InNd2N3 [Pnma]; r²SCAN; shear modulus: 71 GPa; Young's modulus: 181 GPa
Al3Mn2Ge [C2]; r²SCAN; shear modulus: 59 GPa; Young's modulus: 145 GPa
ZnSi2PN5 [P21]; r²SCAN; shear modulus: 110 GPa; Young's modulus: 270 GPa
RhFe3 [Fm-3m]; r²SCAN; shear modulus: 87 GPa; Young's modulus: 230 GPa
Sc3SiO [Pm-3m]; PBEsol; shear modulus: 49 GPa; Young's modulus: 130 GPa
Mg13GeO12 [R-3m]; PBEsol; shear modulus: 108 GPa; Young's modulus: 258 GPa
InBr3 (indium tribromide) [P-3]; r²SCAN; shear modulus: 13 GPa; Young's modulus: 33 GPa
LuTe2 [C2/m]; r²SCAN; shear modulus: 20 GPa; Young's modulus: 49 GPa
antiperovskite Lu3InN [Pm-3m]; r²SCAN; shear modulus: 80 GPa; Young's modulus: 190 GPa
PdCuTe [Pnma]; r²SCAN; shear modulus: 18 GPa; Young's modulus: 52 GPa
Cu3Ge5P6 [I-43m]; r2SCAN+rVV10; shear modulus: 51 GPa; Young's modulus: 127 GPa
SnIrMn [Cmcm]; r²SCAN; shear modulus: 60 GPa; Young's modulus: 157 GPa